Simulation summary

Ba2LaNbO6 (I4/m), under uniaxial strain of -0.8% in the [100] direction by PET-OMAD-S (machine-learned potential) => frequency of the lowest Γ-point optical mode (negative values denote imaginary frequencies) -72.58 1/cm
Sr2CdO3 (I4/mmm) by DFT-PBEsol => elastic constant C33 192.6 GPa, elastic constant C44 51.41 GPa, Voigt-Reuss-Hill Poisson ratio ν_VRH 0.264, isotropic aggregate VP 5.418 km/s, polycrystalline transverse sound velocity 3.068 km/s, Debye temperature from elastic constants 406.2 K
CsY2TlS4 (P-6m2), constrained to the CsY2TlSe4 lattice by DFT-r2SCAN => frequency of the lowest Γ-point optical mode (negative values denote imaginary frequencies) 25.29 1/cm
CoPd3 (P4/mmm), +2% (001) biaxial strain, out-of-plane dimension fixed by PBEsol+DMFT => largest long-lived d-shell local moment in the paramagnetic state 1.911 Bohr magnetons, max. d-shell μ_inst 2.028 Bohr magnetons
Zn2STe (P3m1), +1% uniaxial strain along [11-20] by Stillinger-Weber (force field) => frequency of the lowest Γ-point optical mode (negative values denote imaginary frequencies) 49.16 1/cm
ZrAg2Ga (I4/mmm) by DFT-r2SCAN => theoretical density 8.656 g/cc, mean distance to the closest neighbouring atom 2.931 Å, unit-cell edge length a 4.207 Å, c 8.164 Å, mean bond length between the Ag site and its 12 nearest neighbours 2.946 Å
BaCu2Si2N (I4/mmm) by r2SCAN+rVV10 => heat of formation -0.6 eV per atom
Y2PdGe (Amm2) by MACE-MPA-0 (machine-learned potential) (remark: without LO-TO splitting) => top zone-centre optical mode 173 1/cm